Computed values

compound & space group & case & functional & remark & result \\
\hline
HfNb2WC3 & R3m & at 1.5 GPa & vdW-DF & - & electronic density of states near the Fermi level (within about 0.2 eV) 0.435 states/eV per atom \\
nickel tungstate (NiWO4) & No. 13 & +2% biaxial strain in the (010) plane, other dimensions held & DFT-r2SCAN & - & threshold energy for strong absorption (10 per micrometer) 3.122 eV; reflectivity R(λ = 589 nm) 22.48 %; n(589 nm) 2.803; optical constant k at λ = 589 nm 0.050; n(193 nm) 1.633; optical constant k at λ = 193 nm 1.155 \\
Sc2MnRh3 & No. 65 & - & PET-OMat-S (machine-learned potential) & - & G_Hill 62.37 GPa; VRH Young's modulus 162.7 GPa; ν_VRH 0.304; longitudinal sound speed in the polycrystalline material 5.301 km/s; aggregate shear-wave velocity VS 2.810 km/s; Debye temperature from elastic constants 371.9 K \\
Bi2AsSeCl & I-4m2 & at 2 GPa & DFT-r2SCAN & doubtful: the average over energy may be far from the value at the Fermi level itself, and can even change the other way & electronic density of states near the Fermi level (within about 0.2 eV) 0.060 states/eV per atom \\
Te3As4 & No. 166 & - & DFT (LDA) & doubtful: the average over energy may be far from the value at the Fermi level itself, and can even change the other way & electronic density of states near the Fermi level (within about 0.2 eV) 0.084 states/eV per atom \\
V2ZrPd4Ge2Si2 & No. 71 & - & DFT-HSE06 & - & electronic density of states near the Fermi level (within about 0.4 eV) 0.348 states/eV per atom; spin polarisation near the Fermi level 13.22 %; maximum atom-resolved spin moment 2.379 μ_B \\
W2Co3Ag3 & No. 38 & - & EAM (force field) & - & volume per atom 14.8 Å^3/atom \\
FeCo7 & No. 47 & - & PBEsol+SOC & - & electronic density of states near the Fermi level (within about 0.2 eV) 1.068 states/eV per atom; maximum atom-resolved spin moment 2.549 μ_B; maximum magnitude of the site-projected orbital moment 0.080 μ_B \\